Calculated properties

formula	symmetry	case	theory	remark	result
orthorhombic ordered CdS0.6Te0.4	Imm2, #44	under biaxial strain of +1.5% in the (010) plane, other dimensions fixed	GGA-PBEsol	-	E_strain 3.731 meV/atom; average in-plane stress (σxx + σyy)/2 (tensile > 0) 1.619 GPa
9R-barium metasilicate	-	+1.5% equibiaxial strain in (0001)	HSE	doubtful: two programs disagree under PBEsol	E_strain 5.357 meV/atom
rhombohedral Si5CSn4	R3m, #160	-1% equibiaxial strain in (11-20)	PET-OMAD-S (machine-learned potential)	-	E_strain 1.904 meV/atom; average in-plane stress (σxx + σyy)/2 (tensile > 0) -1.360 GPa
tetragonal ordered Mg0.5Zn0.5Ge0.5Si0.5As2	I-4, #82	+1.2% uniaxial deformation along [110]	GGA-PBEsol	-	E_strain 0.810 meV/atom; stress along the uniaxial loading direction (positive for tension) 0.962 GPa
rhombohedral Zr-Ti-Sn compound ZrTi6Sn4	R-3m, #166	+1% equibiaxial strain in (0001)	PET-MAD-S 1.6 (machine-learned potential)	-	E_strain 2.732 meV/atom; average in-plane stress (σxx + σyy)/2 (tensile > 0) 2.217 GPa
monoclinic Mg3SnSi2O8	C2/m, #12	-2% equibiaxial strain in (100)	GGA-PBEsol	-	E_strain 5.752 meV/atom; average in-plane stress (σxx + σyy)/2 (tensile > 0) -3.679 GPa
wurtzite-stannite Cu2CdGeS4	Pmn21	+1.6% uniaxial strain along [001]	PET-OMAD-S (machine-learned potential)	-	E_strain 1.654 meV/atom; stress along the uniaxial loading direction (positive for tension) 1.726 GPa
tetragonal Pt-Rh-Ni-Al compound PtRhNiAl3	P4mm, #99	+2.4% [110] uniaxial strain, lateral dimensions fixed	SevenNet-l3i5 (machine-learned potential)	-	E_strain 5.861 meV/atom; stress along the uniaxial loading direction (positive for tension) 5.569 GPa
monoclinic B5N3As2	Cm, #8	under biaxial strain of +2% in the (001) plane, other dimensions fixed	r²SCAN	-	E_strain 11.02 meV/atom; average in-plane stress (σxx + σyy)/2 (tensile > 0) 9.960 GPa
rhombohedral ordered In0.75Ga0.25As0.25Sb0.75	R3m, #160	+0.8% equibiaxial strain in (10-10)	GGA-PBEsol	-	E_strain 0.959 meV/atom; average in-plane stress (σxx + σyy)/2 (tensile > 0) 0.647 GPa
hexagonal Ti-Al compound Ti4Al3	P6/mmm, #191	+1% uniaxial deformation along [11-20]	SevenNet-0 (machine-learned potential)	-	E_strain 0.445 meV/atom; stress along the uniaxial loading direction (positive for tension) 0.865 GPa
tetragonal ordered InAs0.25P0.25Sb0.5	I-4, #82	strained +0.75% in shear between [001] and [110]	SG4	-	E_strain 0.158 meV/atom; shear stress 0.224 GPa